Computed values

r²SCAN+D3(BJ) run on HfS2I2 (P-1, triclinic) finished: enthalpy of formation = -1.25 eV per atom